amorphous-phase Si₄O₅N₂, reaction Si-N + HBr → Si-Br + H-N of one molecule with one Si-N bond, N bound to 3 Si is displaced from Si with 2 O and 2 N ligands, at a single representative 1.73 Å bond forming Si–N–Si angles of 123° and 125°; r2SCAN on r2SCAN+rVV10 geometries (remark: not checked against measurements; a learned potential made the glass); insertion energy of the intact molecule from the gas phase to a site beside the bond in the empty glass: 1.27 eV
amorphous-phase As₂Se₃, reaction Se-Se + H2O → Se-OH + H-Se of one molecule with one Se-Se bond, chosen typical bond 2.31 Å, attacked Se 1×Se + 1×As, leaving Se 1×Se + 1×As at 103° to the bond; r2SCAN+rVV10 (remark: not checked against measurements; a learned potential made the glass); insertion energy of the intact molecule from the gas phase to a site beside the bond in the empty glass: -0.53 eV
amorphous-phase InGaZnO₄, reaction In-O + NH3 → In-NH2 + H-O of one molecule with one In-O bond, typical site, 2.13 Å In–O bond between the attacked In (bonded to 5 O) and the leaving O (bonded to 1 Ga, 2 Zn and 1 In, at 110°, 114° and 116° to the bond); rev-vdW-DF2 on r2SCAN+rVV10 geometries (remark: not checked against measurements; a learned potential made the glass; other bonds change too; the search is unsure in glasses with a metal); insertion energy of the intact molecule from the gas phase to a site beside the bond in the empty glass: -0.03 eV